Simulation summary

r2SCAN meta-GGA predicts that Zn2La2I in P-6m2, no. 187 has a room-temperature resistivity of 147 μΩ cm.